HSE06, as a correction to r2SCAN+rVV10 predicts that the (1 0 0) face of CaGeI4 (space group No. 12) has an ionisation energy calculated with HSE06 of 6.39 eV and an E_vac − E_CBM (HSE06, most stable face) of 3.42 eV. HSE06, as a correction to r2SCAN+rVV10 predicts that the (1 0 0) face of YZnAsO (space group No. 129) (against: water) has an ionisation energy calculated with HSE06 of 4.22 eV and an E_vac − E_C (HSE06) of 2.37 eV. HSE06, as a correction to r2SCAN+rVV10 gives the (0 0 1) face of AlSiP3 (space group No. 62) an ionisation energy calculated with HSE06 of 5.35 eV and an E_vac − E_CBM (HSE06, most stable face) of 4.50 eV. HSE06, as a correction to r2SCAN+rVV10 predicts that the (0 1 0) face of silicon monoselenide (SiSe) (space group No. 36) has an ionisation energy calculated with HSE06 of 5.11 eV and an E_vac − E_CBM (HSE06, most stable face) of 3.86 eV.